Crystal, Space group, Case, Method, Remark, Resistivity ρ at 300 K [μΩ·cm], experiment
Nb2WMo, C2/m, -, GGA-PBEsol, -, 4.7, -
ZrAgCu, #187, -, r²SCAN, -, 32.6, -
V2H, #141, -, GGA-PBEsol, -, 24.2, -
TiAgGa, Amm2, -, GGA-PBEsol, -, 38.9, -
W2RuNi, I4/mmm, -, GGA-PBEsol, -, 10.3, -
TiNbCu3Al3, P4mm, -, GGA-PBEsol, -, 58.9, -
MoRh6Ga, P4/mmm, -, GGA-PBEsol, -, 14.3, -
BaCaCuAl, #160, cell parameters taken from BaCaCuGa, GGA-PBEsol, -, 70.8, -
BaCaZnAg, Amm2, -, r²SCAN, -, 34.1, -
PtNi5Sn2, #139, -, r²SCAN, doubtful, 34.6, -
Sc4BS3, #65, -, r²SCAN, -, 19.6, -
BaAgAl2Si, #44, cell parameters taken from BaMgAl2Si, r²SCAN, -, 31.7, -
TiMo2V, #216, -, GGA-PBEsol, -, 12.9, -
Mo4Al3, #139, -, r²SCAN, -, 66.1, -
SrAu2Cd, #166, -, GGA-PBEsol, -, 11.2, -
Ti2AlC MAX phase, -, -, GGA-PBEsol, -, 11.2, "resistivity 36 μΩ cm (211 MAX phase, 300 K)"
Ta3Nb2Rh, #123, -, r²SCAN, -, 21.2, -
Zr3ZnPtNiAl3, #174, -, r²SCAN, doubtful, 186.5, -
Zr3Ir2PdAl3, #189, -, GGA-PBEsol, -, 53.1, -
cubic ZrN, -, uniaxially strained by -1.2% along [001], GGA-PBEsol, -, 10.9, "unstrained ZrN (fcc, Fm-3m): resistivity 21 μΩ cm"
TaNi2Ga, #123, cell parameters taken from VNi2Ga, GGA-PBEsol, -, 10.3, -
Ti2IrSi5, #21, -, r²SCAN, -, 98.7, -
Mo2GaC, #160, -, GGA-PBEsol, -, 17.0, -
TaNb2Al, P4/mmm, -, GGA-PBEsol, -, 28.0, -
TaRuCoMg, #216, -, r²SCAN, doubtful, 16.7, -
Ca2LaCu, #99, -, GGA-PBEsol, -, 115.5, -
Hf2ZrAlC4, Pmmm, -, r²SCAN, -, 28.8, -
HfMoN2, #149, -, GGA-PBEsol, -, 60.9, -
BaRh2Si, #166, -, GGA-PBEsol, -, 27.3, -
BaSi2, #186, -, GGA-PBEsol, doubtful, 60.4, -
Ti3Zr, #65, -, GGA-PBEsol, doubtful, 51.9, -
HfZrTiN3, P63mc, -, GGA-PBEsol, -, 18.1, -